| formula | space group | system | method | remark | result |
|---|---|---|---|---|---|
| C10H8I2N2Pt | C2/c, monoclinic | at 0.5 GPa | HSE06+D3 | - | theoretical band gap 2.5 eV |
| cooperite (platinous sulfide) | - | - | r2SCAN meta-GGA | - | lowest optical phonon at the zone centre (negative if imaginary) 108.0 cm⁻¹ |
| Al6As5Sb | Pm | - | r2SCAN meta-GGA | - | mean electron effective mass 0.28 m_e |
| LaInGa | P63/mmc | - | DFT-LDA | - | formation energy -0.6 eV/atom |
| BiInOS2 | P4/nmm | - | MACE-MPA-0+D3(BJ) (machine-learned potential) | - | volume 20 Å³/atom |
| AlTa2V3 | P4/mmm, tetragonal | - | AM05 | - | density of states within about 0.2 eV of the Fermi level 0.966 states/eV per atom |
| BaMnOsO6 | P312 | - | DFT (PBEsol) | - | lattice constant a 5.137 Å; lattice constant c 5.568 Å; density 6.244 g/cm³; mean distance to the nearest neighbour 1.974 Å |
| Co3Ni9O16 | P-4m2 | - | PBE+U | - | net magnetic moment 0.1 μB/atom |
| Mg3Pb3Pd2Ru | P-62m, hexagonal | - | PET-OMAD-S (machine-learned potential) | - | volume 19 Å³/atom |
| CoPdSi | P4/nmm | - | DFT (PBEsol) | without LO-TO splitting | highest zone-center phonon frequency 427 cm-1 |
| Ge2SeTe | Pmn2_1, orthorhombic | - | GW (G0W0@r2SCAN) | - | theoretical band gap 0.8 eV |
| AlB4Mn3 | Pmmm, orthorhombic | - | DFT (PBEsol) | - | net magnetic moment 0.3 μB/atom |